Calculations on the gas-phase reaction CF2CCHC(CF2)OH → CF2CCCCF2 + H2O with r2SCAN-D4//PBE0-D3(BJ) (remark: the same calculation in ωB97M-V missed its lab check on main-group barriers) yield an activation enthalpy at 298 K (one step) of 324.9 kJ mol⁻¹.
Calculations on gas-phase CH3CH2I activation by PtCl2(CO) through oxidative addition to yield Pt(C2H5)Cl2I(CO) with PBE0-D3(BJ)//ωB97X-D3(BJ) (remark: the same calculation in ωB97M-V missed its lab check on activation energies; backside and radical paths weren't searched) yield an activation enthalpy at 298 K relative to the separated reactants on the singlet surface of -0.5 kJ mol⁻¹.
With ωB97M-V, we obtain for the gas-phase reaction Al(acac)3 + H2O → Al(OH)(acac)2 + Hacac (acac: acetylacetonato) (remark: not checked against measurements; the barrier from the reactants' complex may be much higher) an enthalpy of activation at 298 K (one step, relative to separated reactants) of 84.5 kJ mol⁻¹, a Δ‡G (one step, 298 K, 1 bar, from separated reactants) of 128 kJ mol⁻¹, a Δ‡G (one step, 500 K, 1 bar, from separated reactants) of 158 kJ mol⁻¹, a Δ‡G (one step, 700 K, 1 bar, from separated reactants) of 189 kJ mol⁻¹ and a ΔS‡ (298 K, 1 bar), one step, relative to separated reactants of -144 J/(mol K).
Calculations on the gas-phase reaction As(OEt)3 → AsH(OEt)2 + MeCHO with ωB97M-V//PBE0-D3(BJ) (remark: not checked against measurements) yield an enthalpy of activation at 298 K (one step) of 210.6 kJ mol⁻¹, a Gibbs free energy of activation at 298 K and 1 bar (one step) of 216 kJ mol⁻¹, a Gibbs free energy of activation at 500 K and 1 bar (one step) of 219 kJ mol⁻¹ and a Gibbs free energy of activation at 700 K and 1 bar (one step) of 221 kJ mol⁻¹.
Calculations on VOCl3 + HCl → V(OH)Cl4 (addition, gas phase) with CCSD(T)//ωB97X-D3(BJ) (remark: not checked against measurements; its basis overbinds saddles with such heavy atoms, so the barrier is probably too low) yield an activation enthalpy at 298 K relative to the separated reactants on the singlet surface of 126.3 kJ mol⁻¹.
With optB88-vdW//PBE0-D3(BJ), we obtain for the gas-phase reaction Ir(hfac)(CO)2 → Ir(CF3)(CO)2 + CF3C(O)CHCO (hfac: hexafluoroacetylacetonate) (remark: the same calculation in ωB97M-V missed its lab check on main-group barriers; the saddle lies below the separated products; a bond opens before this saddle, over an unknown barrier) an activation enthalpy at 298 K (one step) of 220.2 kJ mol⁻¹.
Calculations on the gas-phase abstraction Ru(EtCp)2 + H → Ru(cyclo[C(CHCH3)CHCHCHCH])(EtCp) + H2 with r2SCAN-D4//ωB97X-D3(BJ) (remark: the same calculation in ωB97M-V missed its lab check on activation energies) yield a doublet TS enthalpy relative to isolated reactants (T = 298 K) of -8.6 kJ mol⁻¹.
With ωB97M-V//ωB97X-D3(BJ), we obtain for SiCl(CH3)3 + N2H4 → Si(CH3)3(NHNH2) + HCl (gas-phase protonolysis) (remark: this method missed its lab check on activation energies) an activation enthalpy at 298 K relative to the separated reactants on the singlet surface of 67.5 kJ mol⁻¹.